DFT results

PdTe (P42/m)
functional: r2SCAN+rVV10
remark: with most of the surface rearranged
elongation of the crystal's equilibrium form: 1
Wulff shape flatness: 1
area fraction of the dominant facet family in the Wulff shape: 39 %
weighted surface energy γ̄ (Wulff shape): 0.688 J/m^2
formation energy of a 5 nm nanoparticle: -0.172 eV per atom
ECS sphericity: 0.96

rhombohedral Ti3PtN (No. 167)
functional: r²SCAN
elongation of the crystal's equilibrium form: 1
Wulff shape flatness: 1
area fraction of the dominant facet family in the Wulff shape: 24 %
weighted surface energy γ̄ (Wulff shape): 2.374 J/m^2
formation energy of a 5 nm nanoparticle: -1.107 eV per atom
ECS sphericity: 0.97

tetragonal BiPuO4 (No. 141)
functional: r²SCAN
elongation of the crystal's equilibrium form: 1.09
Wulff shape flatness: 1
area fraction of the dominant facet family in the Wulff shape: 74 %
weighted surface energy γ̄ (Wulff shape): 0.436 J/m^2
formation energy of a 5 nm nanoparticle: -2.268 eV per atom
ECS sphericity: 0.91

Rh2TaGa (I4/mmm)
functional: r²SCAN
elongation of the crystal's equilibrium form: 1
Wulff shape flatness: 1.03
weighted surface energy γ̄ (Wulff shape): 2.05 J/m^2
formation energy of a 5 nm nanoparticle: -0.468 eV per atom
ECS sphericity: 0.91

rhombohedral RbMn4S8 (No. 166)
functional: r²SCAN
elongation of the crystal's equilibrium form: 1
Wulff shape flatness: 2.23
area fraction of the dominant facet family in the Wulff shape: 45 %
weighted surface energy γ̄ (Wulff shape): 0.271 J/m^2
formation energy of a 5 nm nanoparticle: -0.866 eV per atom

tetragonal Li2ScIn2 (No. 139)
functional: r²SCAN
elongation of the crystal's equilibrium form: 1
Wulff shape flatness: 1.705
area fraction of the dominant facet family in the Wulff shape: 42 %
weighted surface energy γ̄ (Wulff shape): 0.66 J/m^2
formation energy of a 5 nm nanoparticle: -0.301 eV per atom
ECS sphericity: 0.87

tetragonal Ba3Mo2O7 (No. 139)
functional: r²SCAN
elongation of the crystal's equilibrium form: 1
Wulff shape flatness: 2.122
area fraction of the dominant facet family in the Wulff shape: 53 %
weighted surface energy γ̄ (Wulff shape): 0.79 J/m^2
formation energy of a 5 nm nanoparticle: -2.576 eV per atom
ECS sphericity: 0.80

Ta2NbRu (Fm-3m)
functional: r²SCAN
elongation of the crystal's equilibrium form: 1
Wulff shape flatness: 1
weighted surface energy γ̄ (Wulff shape): 2.781 J/m^2
formation energy of a 5 nm nanoparticle: 0.069 eV per atom
ECS sphericity: 0.95

monoclinic LaBiO3 (No. 15)
functional: r2SCAN+rVV10
remark: with most of the surface rearranged
elongation of the crystal's equilibrium form: 1.08
Wulff shape flatness: 1.04
area fraction of the dominant facet family in the Wulff shape: 49 %
weighted surface energy γ̄ (Wulff shape): 0.707 J/m^2
formation energy of a 5 nm nanoparticle: -2.375 eV per atom
ECS sphericity: 0.91

rhombohedral Zr2ZnAl3 (No. 166)
functional: r²SCAN
elongation of the crystal's equilibrium form: 1.05
Wulff shape flatness: 1
weighted surface energy γ̄ (Wulff shape): 1.85 J/m^2
formation energy of a 5 nm nanoparticle: -0.336 eV per atom
ECS sphericity: 0.97

monoclinic SnGe2As3 (No. 12)
functional: r2SCAN+rVV10
elongation of the crystal's equilibrium form: 1.12
Wulff shape flatness: 3.92
area fraction of the dominant facet family in the Wulff shape: 63 %
weighted surface energy γ̄ (Wulff shape): 0.355 J/m^2
formation energy of a 5 nm nanoparticle: 0.063 eV per atom
ECS sphericity: 0.66

tetragonal Sc8Te (No. 139)
functional: r2SCAN+rVV10
elongation of the crystal's equilibrium form: 1.05
Wulff shape flatness: 1
weighted surface energy γ̄ (Wulff shape): 1.042 J/m^2
formation energy of a 5 nm nanoparticle: 0.017 eV per atom
ECS sphericity: 0.92

Sc4InN3 (P63/mmc)
functional: r²SCAN
elongation of the crystal's equilibrium form: 1.23
Wulff shape flatness: 1
area fraction of the dominant facet family in the Wulff shape: 48 %
weighted surface energy γ̄ (Wulff shape): 1.63 J/m^2
formation energy of a 5 nm nanoparticle: -1.590 eV per atom
ECS sphericity: 0.92

Ti4GaC2 (Cmcm)
functional: r²SCAN
elongation of the crystal's equilibrium form: 1.02
Wulff shape flatness: 1.05
area fraction of the dominant facet family in the Wulff shape: 50 %
weighted surface energy γ̄ (Wulff shape): 2.146 J/m^2
formation energy of a 5 nm nanoparticle: -0.571 eV per atom
ECS sphericity: 0.89

cristobalite-type boron arsenate
functional: r²SCAN
elongation of the crystal's equilibrium form: 1.243
Wulff shape flatness: 1
area fraction of the dominant facet family in the Wulff shape: 55 %
weighted surface energy γ̄ (Wulff shape): 0.70 J/m^2
formation energy of a 5 nm nanoparticle: -1.737 eV per atom
ECS sphericity: 0.89

monoclinic lutetium(III) oxide
functional: r²SCAN
elongation of the crystal's equilibrium form: 1.003
Wulff shape flatness: 1.33
area fraction of the dominant facet family in the Wulff shape: 28 %
weighted surface energy γ̄ (Wulff shape): 1.20 J/m^2
formation energy of a 5 nm nanoparticle: -3.686 eV per atom
ECS sphericity: 0.88

tetragonal Sr4In2N (No. 141)
functional: r²SCAN
elongation of the crystal's equilibrium form: 1.16
Wulff shape flatness: 1
area fraction of the dominant facet family in the Wulff shape: 31 %
weighted surface energy γ̄ (Wulff shape): 0.64 J/m^2
formation energy of a 5 nm nanoparticle: -0.495 eV per atom
ECS sphericity: 0.95

monoclinic Ti8C2N3 (No. 12)
functional: r²SCAN
elongation of the crystal's equilibrium form: 1.03
Wulff shape flatness: 1.05
area fraction of the dominant facet family in the Wulff shape: 59 %
weighted surface energy γ̄ (Wulff shape): 1.995 J/m^2
formation energy of a 5 nm nanoparticle: -1.112 eV per atom
ECS sphericity: 0.83

orthorhombic Ti2Ni3Ir3 (No. 47)
functional: r2SCAN+rVV10
elongation of the crystal's equilibrium form: 1.03
Wulff shape flatness: 1.01
weighted surface energy γ̄ (Wulff shape): 3.091 J/m^2
formation energy of a 5 nm nanoparticle: -0.310 eV per atom
ECS sphericity: 0.95

tetragonal Y4ZrN5 (No. 87)
functional: r2SCAN+rVV10
elongation of the crystal's equilibrium form: 1
Wulff shape flatness: 1.03
weighted surface energy γ̄ (Wulff shape): 1.43 J/m^2
formation energy of a 5 nm nanoparticle: -1.861 eV per atom
ECS sphericity: 0.81

monoclinic Zn2TeO5 (No. 15)
functional: r²SCAN
elongation of the crystal's equilibrium form: 1.146
Wulff shape flatness: 1.08
area fraction of the dominant facet family in the Wulff shape: 23 %
weighted surface energy γ̄ (Wulff shape): 1.02 J/m^2
formation energy of a 5 nm nanoparticle: -1.279 eV per atom
ECS sphericity: 0.93

chalcopyrite cadmium germanium diphosphide
functional: r2SCAN+rVV10
elongation of the crystal's equilibrium form: 1
Wulff shape flatness: 1.01
area fraction of the dominant facet family in the Wulff shape: 34 %
weighted surface energy γ̄ (Wulff shape): 0.90 J/m^2
formation energy of a 5 nm nanoparticle: 0.000 eV per atom
ECS sphericity: 0.96

CaAs2O6 (P-31m)
functional: r²SCAN
elongation of the crystal's equilibrium form: 1
Wulff shape flatness: 1.12
weighted surface energy γ̄ (Wulff shape): 0.89 J/m^2
formation energy of a 5 nm nanoparticle: -1.851 eV per atom
ECS sphericity: 0.92
contribution of {0001} to the surface area of the equilibrium crystal shape (ECS): 0.0 %

orthorhombic trinickel boride (No. 62)
functional: r²SCAN
elongation of the crystal's equilibrium form: 1.02
Wulff shape flatness: 1.07
area fraction of the dominant facet family in the Wulff shape: 13 %
weighted surface energy γ̄ (Wulff shape): 2.54 J/m^2
formation energy of a 5 nm nanoparticle: -0.063 eV per atom
ECS sphericity: 0.97

monoclinic CaGe(PO4)2 (No. 15)
functional: r²SCAN
elongation of the crystal's equilibrium form: 1.08
Wulff shape flatness: 1.52
area fraction of the dominant facet family in the Wulff shape: 54 %
weighted surface energy γ̄ (Wulff shape): 0.76 J/m^2
formation energy of a 5 nm nanoparticle: -2.443 eV per atom
ECS sphericity: 0.82

tetragonal NaBaNb2O6 (No. 123)
functional: r²SCAN
remark: with most of the surface rearranged
elongation of the crystal's equilibrium form: 1
Wulff shape flatness: 1.06
area fraction of the dominant facet family in the Wulff shape: 34 %
weighted surface energy γ̄ (Wulff shape): 1.16 J/m^2
formation energy of a 5 nm nanoparticle: -2.811 eV per atom
ECS sphericity: 0.93

ScMg2Al (Pmmm)
functional: r²SCAN
elongation of the crystal's equilibrium form: 1.09
Wulff shape flatness: 1.02
area fraction of the dominant facet family in the Wulff shape: 41 %
weighted surface energy γ̄ (Wulff shape): 1.20 J/m^2
formation energy of a 5 nm nanoparticle: -0.007 eV per atom
ECS sphericity: 0.96

tetragonal CrNi14Ge (No. 123)
functional: r²SCAN
elongation of the crystal's equilibrium form: 1
Wulff shape flatness: 1.03
weighted surface energy γ̄ (Wulff shape): 2.115 J/m^2
formation energy of a 5 nm nanoparticle: 0.155 eV per atom
ECS sphericity: 0.93

Ta2Te3 (C2/m)
functional: r2SCAN+D4
elongation of the crystal's equilibrium form: 1.19
Wulff shape flatness: 4.51
area fraction of the dominant facet family in the Wulff shape: 69 %
weighted surface energy γ̄ (Wulff shape): 0.32 J/m^2
formation energy of a 5 nm nanoparticle: -0.321 eV per atom
ECS sphericity: 0.62

tetragonal CsNaS (No. 129)
functional: r2SCAN+rVV10
elongation of the crystal's equilibrium form: 1
Wulff shape flatness: 1.83
area fraction of the dominant facet family in the Wulff shape: 42 %
weighted surface energy γ̄ (Wulff shape): 0.35 J/m^2
formation energy of a 5 nm nanoparticle: -1.236 eV per atom
ECS sphericity: 0.88

monoclinic Nb5Se8 (No. 12)
functional: r2SCAN+rVV10
elongation of the crystal's equilibrium form: 1.07
Wulff shape flatness: 4.63
area fraction of the dominant facet family in the Wulff shape: 70 %
weighted surface energy γ̄ (Wulff shape): 0.48 J/m^2
formation energy of a 5 nm nanoparticle: -0.897 eV per atom
ECS sphericity: 0.62

Ruddlesden-Popper Sr3Cr2O7
functional: r²SCAN
remark: with most of the surface rearranged
elongation of the crystal's equilibrium form: 1
Wulff shape flatness: 1.09
area fraction of the dominant facet family in the Wulff shape: 39 %
weighted surface energy γ̄ (Wulff shape): 0.79 J/m^2
formation energy of a 5 nm nanoparticle: -2.674 eV per atom
ECS sphericity: 0.89